Computed values

| Formula | Symmetry | Case | Functional | Result |
|---|---|---|---|---|
| Co₄NiRh₂ | Imm2, no. 44 | (100) surface, t_film = 3.9 Å | DFT (PBE) | mean distance to the nearest neighbour 2.394 Å; distance between the film's outermost nuclei 2.602 Å; shortest distance between two atoms 2.238 Å |
| MoPI | P63mc | sheet, 3 layers | PBE+D3(BJ) | mean distance to the nearest neighbour 2.551 Å; height between the outermost atoms 15.92 Å; mean spacing of the layers 6.209 Å |
| rock-salt scandium monoselenide | - | (001) surface, t_film = 10.8 Å | DFT (PBEsol) | mean distance to the nearest neighbour 2.682 Å; distance between the film's outermost nuclei 8.767 Å; shortest distance between two atoms 2.636 Å |
| magnesium silicon nitride (MgSiN₂) | P3m1, no. 156 | (112̄0) surface, t_film = 4.7 Å | DFT (PBE) | mean distance to the nearest neighbour 1.774 Å; distance between the film's outermost nuclei 3.531 Å; shortest distance between two atoms 1.638 Å |